1. Hf2SSe3 [#11], 2D form, 1-layer: TASK (remark: doubtful) effective mass of electrons 0.41 m_0
2. Li3BrI2 [Imm2]: PBEsol effective mass of electrons 0.36 m_0
3. Bi3SbTe6 [#11]: r2SCAN effective mass of electrons 0.19 m_0
4. IrLu6O12 [#148]: r2SCAN (remark: doubtful) effective mass of electrons 1.74 m_0
5. BiSr2SbO6 [#146]: r2SCAN effective mass of electrons 0.90 m_0
6. CaGaBSnO6 [#146]: LDA effective mass of electrons 0.45 m_0
7. CuSrO4 [#2]: LDA+U (remark: doubtful) effective mass of electrons 1.52 m_0
8. NbBi2NaO6 [#14]: GAM effective mass of electrons 1.02 m_0
9. SnFrAs [#186]: BEEF-vdW effective mass of electrons 0.87 m_0
10. MgHgZn2Te4 [P3m1]: PBEsol effective mass of electrons 0.06 m_0
11. VS2N3Cl2 [#2]: r²SCAN+D3(BJ) (remark: doubtful) effective mass of electrons 4.86 m_0
12. CdSrAsI [#166], 2D form, 2L: rVV10 effective mass of electrons 0.07 m_0
13. Li4K2SbAs [#25]: HSE06 effective mass of electrons 0.26 m_0
14. ThOHCl [#166], 2D form, 2L: HISS (remark: doubtful) effective mass of electrons 2.84 m_0
15. Sc4Sr2S5O3 [#38]: r2SCAN effective mass of electrons 0.66 m_0
16. AlIr2Ta2Sb [#122]: r2SCAN (remark: doubtful) effective mass of electrons 0.29 m_0